First-principles data

At the PW91 level, MoWTaTi (Cmm2) (+1.6% biaxial strain parallel to (010)) shows a density of states within about 0.2 eV of the Fermi level of 1.059 states/eV per atom. At the LDA level, Ru2AsS (Pmm2) (at p = 15 GPa) shows a density of states within about 0.2 eV of the Fermi level of 0.518 states/eV per atom and a mean Fermi velocity of 3.863 10⁵ m/s. According to PBEsol, BaMg2Pb (P4/mmm) has a density of states within about 0.2 eV of the Fermi level of 0.649 states/eV per atom and a mean Fermi velocity of 5.136 10⁵ m/s. According to r2SCAN, GaAlBa (P-6m2) has a density of states within about 0.2 eV of the Fermi level of 0.588 states/eV per atom, a mean Fermi velocity of 3.381 10⁵ m/s, a shear modulus (Hill average) of 28.43 GPa, a Young's modulus (Hill average) of 69.04 GPa, an elastic constant C11 of 87.35 GPa and an elastic constant C12 of 28.31 GPa. At the PBEsol level, Ta2W3 (Fmmm) (-1.2% biaxial strain in the (010) plane) shows a density of states within about 0.2 eV of the Fermi level of 0.519 states/eV per atom, an energy relative to the unstrained cell of 6.217 meV/atom and a mean in-plane stress, positive in tension of -5.424 GPa. According to LAK, Sr2CuCoO6 (P4/mmm) has a density of states within about 0.2 eV of the Fermi level of 0.415 states/eV per atom, a spin polarisation near the Fermi level of -46.07 % and a largest spin moment on one atom of 2.391 μB. According to PBE, ordered Hf0.4Ti0.6N (R-3m) (uniaxial [0001] strain of +2.4%, laterally clamped) has a density of states within about 0.2 eV of the Fermi level of 0.388 states/eV per atom. According to PBEsol, Ti2SiGe (Pmma) (+1% biaxial strain in the (010) plane) has a density of states within about 0.2 eV of the Fermi level of 0.598 states/eV per atom, an energy relative to the unstrained cell of 0.728 meV/atom and a mean in-plane stress, positive in tension of 0.810 GPa.